First-principles data

crystal & space group & system & theory & result \\
\hline
In3P2As & Pmn2_1, no. 31 & - & HISS & calculated minimum vertical band gap 1.261 eV \\
GeSi3 & Cmcm & -2.25% biaxial strain in the (001) plane & r²SCAN & energy relative to the unstrained structure 14.33 meV atom⁻¹; mean in-plane stress σ∥ (positive = tensile) -4.991 GPa \\